Computed values

La2Mn3Cu9As7 (P-6) | DFT-r2SCAN | magnetisation with spins free to turn: 0.00 T | lead of the lowest order, collinear or not, over parallel spins: 110 meV per magnetic atom